First-principles data

With r2SCAN, we obtain for Pb2SiO6 (No. 15) a depth of the self-trapped hole's level of 1.21 eV and a hole self-trapping energy of 0.482 eV.

Calculations on rhombohedral holmium oxyfluoride with r2SCAN yield a depth of the self-trapped hole's level of 2.71 eV and a hole self-trapping energy of 0.959 eV.

Calculations on TaNbO5 (No. 62) with r2SCAN yield a depth of the self-trapped hole's level of 1.95 eV and a hole self-trapping energy of 0.691 eV.

Calculations on Ba2CaO3 (No. 164) with r2SCAN yield a depth of the self-trapped hole's level of 1.33 eV, a hole self-trapping energy of 0.50 eV and a depth of the level of a hole self-trapped on O of 1.33 eV.

With r2SCAN, we obtain for Tl4V2O7 (thallium pyrovanadate) (No. 164) a depth of the self-trapped hole's level of 0.80 eV and a hole self-trapping energy of 0.098 eV.

With r2SCAN, we obtain for Cs2CeO3 (No. 36) a depth of the self-trapped hole's level of 1.24 eV and a hole self-trapping energy of 0.51 eV.

Calculations on CaTeO3 (P21) with r2SCAN yield a depth of the self-trapped hole's level of 2.27 eV and a hole self-trapping energy of 0.81 eV.

Calculations on Al2WO6 (No. 162) with r2SCAN yield a depth of the self-trapped hole's level of 1.58 eV, a hole self-trapping energy of 0.38 eV and a depth of the level of a hole self-trapped on O of 1.58 eV.

Calculations on Zn3Al2Se6 (No. 146) with r2SCAN yield a depth of the self-trapped hole's level of 0.55 eV and a hole self-trapping energy of 0.08 eV.

Calculations on COS (carbonyl sulfide) (No. 160) with r²SCAN+rVV10 yield a depth of the self-trapped hole's level of 1.12 eV and a hole self-trapping energy of 0.251 eV.

Calculations on Rb2LaIO6 (No. 166) with r2SCAN yield a depth of the self-trapped hole's level of 2.15 eV and a hole self-trapping energy of 0.73 eV.

With r2SCAN, we obtain for Sr3CaCl4F4 (No. 99) a depth of the self-trapped hole's level of 3.08 eV and a hole self-trapping energy of 1.24 eV.

With r2SCAN, we obtain for ThTa2O7 (No. 12) a depth of the self-trapped hole's level of 2.22 eV and a hole self-trapping energy of 0.819 eV.

With r2SCAN, we obtain for La6WO12 (No. 148) a depth of the self-trapped hole's level of 2.01 eV and a hole self-trapping energy of 0.687 eV.

With r2SCAN, we obtain for RbKO (No. 166) a depth of the self-trapped hole's level of 1.08 eV and a hole self-trapping energy of 0.345 eV.

Calculations on fergusonite lutetium tantalate (No. 15) with r2SCAN yield a depth of the self-trapped hole's level of 1.35 eV and a hole self-trapping energy of 0.375 eV.

With r²SCAN+rVV10, we obtain for C6O3N6 (No. 4) a depth of the self-trapped hole's level of 0.40 eV and a hole self-trapping energy of 0.143 eV.

With r2SCAN, we obtain for CaTi2SnO6 (No. 38) a depth of the self-trapped hole's level of 1.29 eV and a hole self-trapping energy of 0.43 eV.

With r²SCAN+rVV10, we obtain for P4O7S (No. 2) a depth of the self-trapped hole's level of 1.90 eV and a hole self-trapping energy of 0.636 eV.

Calculations on olivine-type Mg2SiS4 (No. 62) with r2SCAN yield a depth of the self-trapped hole's level of 0.79 eV and a hole self-trapping energy of 0.09 eV.

With r²SCAN+rVV10, we obtain for NaSH (sodium hydrogen sulfide) (No. 11) a depth of the self-trapped hole's level of 1.97 eV and a hole self-trapping energy of 0.40 eV.

Calculations on WTe3O12 (No. 2) with r²SCAN+rVV10 yield a depth of the self-trapped hole's level of 1.74 eV and a hole self-trapping energy of 0.58 eV.

With r2SCAN, we obtain for BiNbO4 (Cmc21) a depth of the self-trapped hole's level of 0.96 eV and a hole self-trapping energy of 0.361 eV.

With r2SCAN, we obtain for Li5ReN4 (No. 59) a depth of the self-trapped hole's level of 0.71 eV and a hole self-trapping energy of 0.21 eV.

Calculations on LiTl3Mo2O8 (No. 186) with r2SCAN yield a depth of the self-trapped hole's level of 2.20 eV and a hole self-trapping energy of 0.761 eV.

Calculations on Na2Ca3Si3O10 (No. 15) with r2SCAN yield a depth of the self-trapped hole's level of 2.40 eV and a hole self-trapping energy of 1.065 eV.

With r2SCAN, we obtain for monoclinic Y2MoO6 a depth of the self-trapped hole's level of 1.62 eV and a hole self-trapping energy of 0.55 eV.

With r2SCAN, we obtain for GaOF (No. 92) a depth of the self-trapped hole's level of 2.77 eV and a hole self-trapping energy of 1.11 eV.

Calculations on Sr2Ac2O5 (No. 64) with r2SCAN yield a depth of the self-trapped hole's level of 1.58 eV and a hole self-trapping energy of 0.467 eV.

With r2SCAN, we obtain for Al10Si2O19 (No. 6) a depth of the self-trapped hole's level of 2.84 eV and a hole self-trapping energy of 1.224 eV.

Calculations on BaZn(CO3)F2 (No. 176) with r2SCAN yield a depth of the self-trapped hole's level of 2.22 eV and a hole self-trapping energy of 1.042 eV.

Calculations on RbK3(SeO3)2 (P-3) with r²SCAN+rVV10 yield a depth of the self-trapped hole's level of 2.01 eV and a hole self-trapping energy of 0.862 eV.